DFT results

[an optimally tuned hybrid (PBE-based)] Li3AgCr2O8 in C2/m: optimally tuned short-range exact-exchange fraction = 29.0 %, spread of the Wannier function used for tuning = 5.05 Å²
[an optimally tuned hybrid (PBE-based)] calcite-type indium borate: optimally tuned short-range exact-exchange fraction = 29.6 %, spread of the Wannier function used for tuning = 0.89 Å²